At the PET-OMat-S (machine-learned potential) level, SrRu2SiP (space group I4mm, no. 107) shows a formation enthalpy of -0.79 eV atom⁻¹. At the TPSS level, ZrAg5 (space group P4/mmm, no. 123) shows a reflectance at 589 nm of 73.84 %, a n(589 nm) of 1.376, a k at 589 nm of 3.923, a n(193 nm) of 1.035 and a k at 193 nm of 1.468. According to LDA, Cd3SnSe3Te (space group Amm2, no. 38) (lattice parameters set to Pb3SnSe3Te values) has a D(E) averaged from about 0.2 eV below to about 0.2 eV above E_F of 0.126 states/eV per atom. According to r2SCAN+rVV10, HfMoSn2Se8 (space group C2/m, no. 12) ((010) in-plane biaxial strain of -2.25%) has an atomic volume of 24.2 A^3/atom.